Computed values

Crystal & Case & Method & Remark & Result \\
\hline
beta-Si$_{3}$N$_{4}$ (10$\bar{1}$0) (clean surface) & surface N atom (bonded to 2 Si, and to In of the adsorbate; level with the adsorbate-free surface's top heavy atom; one of 2 alike) beside reacted InMe3 (split into CH3In (on N) and 2 × CH3 (on Si)), adsorbed at an areal density of 0.76/nm² & HSE06 ΔSCF on r²SCAN+rVV10 geometries & its lab check passed, but had no case like this; other products may be lower & BE(N 1s) relative to E$_{vac}$ of the surface prior to adsorption (single-line experimental calibration) 402.52 eV; XPS chemical shift of N 1s from the substrate component -1.06 eV \\
clean monoclinic HfO$_{2}$(001) surface & N atom (bonded to 2 C and Si, and to Hf of the surface) of intact adsorbed SiMe3(NMe2), adsorbed at an areal density of 0.95/nm² & HSE06 ΔSCF on r²SCAN+rVV10 geometries & its lab check passed, but had no case like this; the surface is metastable, as it has a lower form; a bond of the surface opens & BE(N 1s) relative to E$_{vac}$ of the surface prior to adsorption (single-line experimental calibration) 405.13 eV \\
Ru(0001), with a quarter layer of O in hcp hollows (2×2) & N atom (bonded to C and Mo, and to 2 Ru of the surface) of intact adsorbed Mo(NtBu)2(NMe2)2, coverage 0.57 per nm² & r²SCAN ΔSCF on r²SCAN+rVV10 geometries & its lab check passed, but had no case like this & N 1s binding energy (referenced to the Fermi level, calibrated to one measured line) 397.43 eV \\
bare (100) face of TiN & surface N atom (bonded to 5 Ti, and to C of the adsorbate; 0.3 Å below the adsorbate-free surface's top heavy atom) beside reacted CF (split into C (on N and Ti) and F (on Ti)), adsorbed at an areal density of 0.86/nm² & RPBE ΔSCF on r²SCAN+rVV10 geometries & its lab check passed, but had no case like this; other products may be lower & N 1s binding energy (referenced to the Fermi level, calibrated to one measured line) 398.50 eV; XPS chemical shift of N 1s from the substrate component 1.28 eV \\
low-cristobalite SiO$_{2}$ (101) facet carrying trimethylsilyloxy groups at 2.4/nm² and OH at 2.4/nm² & N atom (in a molecule with no bond to the surface; bonded to 3 H; accepting an H bond from O, donating an H bond to O) of intact adsorbed NH3, adsorbed at an areal density of 0.61/nm² & HSE06 ΔSCF on r²SCAN+rVV10 geometries & its lab check passed, but had no case like this; one of several forms of this termination & BE(N 1s) relative to E$_{vac}$ of the surface prior to adsorption (single-line experimental calibration) 404.47 eV \\
hydroxylated m-ZrO$_{2}$(001) slab with 7.5 bridge-bonded OH per nm² of surface & N atom (in C6H17HfN2O; bonded to 2 C and Hf; one of 2 alike) of the adsorbed product of the step O-Hf(NEtMe)3* + H2O → O-Hf(NEtMe)2(OH)* + HNEtMe (earlier: Hf(NEtMe)4 binds at O-H and loses NEtMe as HNEtMe), adsorbed at an areal density of 0.93/nm² & PBEsol ΔSCF on r²SCAN+rVV10 geometries & its lab check passed, but had no case like this; the product may have lower forms & BE(N 1s) relative to E$_{vac}$ of the surface prior to adsorption (single-line experimental calibration) 402.30 eV \\